formula; functional; minimum atom–atom distance between film and substrate [angstrom]; interfacial dipole energy [eV]
Im-3m V(110) on P42/nmc ZrO2(100), fit 2; r2SCAN+rVV10; 2.03; 2.68
Au(100) deposited on TlF₃(010); r2SCAN+rVV10; 2.34; -2.14
Ti₅Te₄(110) deposited on NaH(100); r2SCAN+rVV10; 1.90; 1.41
PtTe₂(0001) deposited on Ta₃N₅(001); r2SCAN+rVV10; 3.03; -0.215